First-principles data

DD-PBE0 on HSE06 geometries gives a vacancy of Si next to interstitial H in diamond cubic Si in Fd-3m (charge -1, spin 1, about C3v symmetry) (remark: such values missed their lab check; the ground state is unsure; not corrected for spin contamination) a spin-spin contribution to the zero-field splitting D of 663 MHz and an absolute value of the rhombic ZFS parameter E (spin-spin part) of 0.00 MHz.